Calculated properties

formula, case, theory, remark, BDE at 0 K [eV]
Co(CO)2 → Co(CO) + CO (gas phase), -, r2SCAN-D4//ωB97X-D3(BJ), not checked against measurements; the double hybrid and the other functionals disagree, 2.05
the gas-phase dissociation FeBr(CO)3 → Fe(CO)3 + Br, -, B2GP-PLYP-D3(BJ)//ωB97X-D3(BJ), not checked against measurements; a ground state's spin is unsure; spin-contaminated, 3.09
GeCl3(NSi2H6) → GeCl3 + NSi2H6 (gas phase), -, r2SCAN-D4//ωB97X-D3(BJ), not checked against measurements, 3.49
gas-phase dissociation HNEt2 → CH3CHNHCH2CH3 + H, parent molecule: diethylamine, CCSD(T)//ωB97X-D3(BJ), not checked against measurements, 3.90
gas-phase dissociation BMe2(OH2) → BMe2 + H2O, -, CCSD(T)//ωB97X-D3(BJ), not checked against measurements, 0.18
gas-phase dissociation SiH2(PMe3) → SiH2 + PMe3, -, CCSD(T)//ωB97X-D3(BJ), not checked against measurements, 1.61
the gas-phase dissociation GaMe3(NCMe) → GaMe2(NCMe) + CH3, NCMe: acetonitrile, B2GP-PLYP-D3(BJ)//ωB97X-D3(BJ), not checked against measurements, 3.28
SiOCl(OH) → SiCl(OH) + O (gas phase), -, CCSD(T)//ωB97X-D3(BJ), not checked against measurements, 5.54
GeBr2I2 → GeBr2I + I (gas phase), -, r2SCAN-D4//ωB97X-D3(BJ), not checked against measurements, 2.25
CHFI2 → CFI2 + H (gas phase), -, CCSD(T)//ωB97X-D3(BJ), not checked against measurements, 4.00
the gas-phase dissociation Ga(CH2SiMe3)Cl2 → Ga(CH2SiMe3)Cl + Cl, -, ωB97M-V//ωB97X-D3(BJ), not checked against measurements, 4.37
the gas-phase dissociation RuO2H → Ru(O)H + O, -, B2GP-PLYP-D3(BJ)//ωB97X-D3(BJ), not checked against measurements, 5.53
gas-phase dissociation SeMeBr → SeMe + Br, -, PBE0-D3(BJ)//ωB97X-D3(BJ), not checked against measurements, 2.23
the gas-phase dissociation Ir(CO)(NO) → Ir(NO) + CO, -, B2GP-PLYP-D3(BJ)//ωB97X-D3(BJ), not checked against measurements, 2.53
gas-phase atomization of AlF to Al + F, -, B2GP-PLYP-D3(BJ)//ωB97X-D3(BJ), not checked against measurements, 6.89
gas-phase dissociation AlH2(tBu) → AlH(tBu) + H, -, CCSD(T)//ωB97X-D3(BJ), not checked against measurements, 3.57
MgClI → MgI + Cl (gas phase), -, CCSD(T)//ωB97X-D3(BJ), not checked against measurements, 4.71
gas-phase dissociation ZrMeF3 → ZrMeF2 + F, -, CCSD(T)//ωB97X-D3(BJ), not checked against measurements, 6.90
the gas-phase dissociation NiCl2(AsH3) → NiCl(AsH3) + Cl, -, r2SCAN-D4//ωB97X-D3(BJ), not checked against measurements, 3.31
HfOF2 → HfOF + F (gas phase), -, r2SCAN-D4//ωB97X-D3(BJ), not checked against measurements, 6.30
the gas-phase dissociation SiMe2F(NHSiMe3) → SiMeF(NHSiMe3) + CH3, -, r2SCAN-D4//ωB97X-D3(BJ), not checked against measurements, 3.74
OsO2F2 → OsO2F + F (gas phase), -, B2GP-PLYP-D3(BJ)//ωB97X-D3(BJ), not checked against measurements, 3.39
GeFI2 → GeFI + I (gas phase), -, PBE0-D3(BJ)//ωB97X-D3(BJ), not checked against measurements, 1.00
gas-phase dissociation InHMe → InH + CH3, -, CCSD(T)//ωB97X-D3(BJ), not checked against measurements, 1.06
gas-phase dissociation HfCp2Me2 → HfCp2Me + CH3, -, B2GP-PLYP-D3(BJ)//ωB97X-D3(BJ), not checked against measurements, 2.91
the gas-phase dissociation Sn(SiMe3)Cl3 → SnCl3 + SiMe3, -, B2GP-PLYP-D3(BJ)//ωB97X-D3(BJ), not checked against measurements, 3.19
WF3Cl2 → WF2Cl2 + F (gas phase), -, r2SCAN-D4//ωB97X-D3(BJ), not checked against measurements, 5.05
the gas-phase dissociation SiH(OSiH3) → SiH + SiH3O, -, ωB97M-V//ωB97X-D3(BJ), not checked against measurements, 5.31
gas-phase dissociation Zr(vinyl)(OMe)3 → Zr(OMe)3 + C2H3, -, r2SCAN-D4//ωB97X-D3(BJ), not checked against measurements, 3.18
gas-phase dissociation WCl5(NCMe) → WCl5 + MeCN, NCMe: acetonitrile, PBE0-D3(BJ)//ωB97X-D3(BJ), not checked against measurements, 0.85
gas-phase dissociation AlMe2(OPh) → AlMe2 + OPh, -, B2GP-PLYP-D3(BJ)//ωB97X-D3(BJ), not checked against measurements; spin-contaminated, 4.56
the gas-phase dissociation FeCl2(CO)2 → FeCl(CO)2 + Cl, -, B2GP-PLYP-D3(BJ)//ωB97X-D3(BJ), not checked against measurements; a ground state's spin is unsure; spin-contaminated, 3.39